DFT results

transition-state theory on r2SCAN+rVV10 (no better than guessing on published processes) predicts that the initial uptake of tricarbonyl(trimethylenemethane)ruthenium with no inhibitor on clean (0001) surface of ruthenium in comparison with amorphous SiO2 bearing 4.1 OH per square nanometer (under 10 Pa of precursor) (remark: this method missed its lab check on sticking probabilities; first steps on ideal surfaces, not a film's selectivity; one patch of a glass that a learned potential made; the reference surface relaxed to a lower form; the slab has a lower form; this approach missed its lab check on selectivity; uptake on Ru(0001) may be too high) has a log10[uptake rate on Ru(0001) / uptake rate on SiO2] at 150 °C of 7.6.